DFT results

Mo3Ir (Pm-3n), under uniaxial strain of +2% in the [111] direction, other dimensions fixed by TPSS → density of states within about 0.2 eV of the Fermi level 1.173 states/eV per atom
TiMoSi2C4 (P3m1), pressurized to 4 GPa by HSE06 → density of states within about 0.2 eV of the Fermi level 0.135 states/eV per atom
MnCo2AgN (P4/mmm) by PBEsol+SOC → density of states within about 0.2 eV of the Fermi level 0.935 states/eV per atom, largest spin moment on one atom 3.248 μB, largest orbital moment on one atom, in size 0.038 μB
FeRhCoSi (F-43m) by r²SCAN → density of states within about 0.2 eV of the Fermi level 0.632 states/eV per atom, mean Fermi velocity 3.611 10⁵ m/s, spin polarisation near the Fermi level -50.94 %, largest spin moment on one atom 3.262 μB
cubic perovskite BaMoO3, ε_[111] = -2%, uniaxial by LAK → density of states within about 0.2 eV of the Fermi level 0.415 states/eV per atom, energy relative to the unstrained cell 4.167 meV/atom, uniaxial stress, positive in tension -4.786 GPa
V2Mn (I4/mmm), (110) in-plane biaxial strain of -1% by MS-B86bl → density of states within about 0.2 eV of the Fermi level 0.481 states/eV per atom, mean Fermi velocity 5.090 10⁵ m/s, energy relative to the unstrained cell 3.463 meV/atom, mean in-plane stress, positive in tension -4.398 GPa
YCuIn (C2/m) by HSEsol → density of states within about 0.2 eV of the Fermi level 0.422 states/eV per atom
Sc6SiGeC2 (Fm-3m), +0.8% biaxial strain in the (001) plane by HSE06 → density of states within about 0.2 eV of the Fermi level 0.393 states/eV per atom, energy relative to the unstrained cell 2.028 meV/atom, mean in-plane stress, positive in tension 2.280 GPa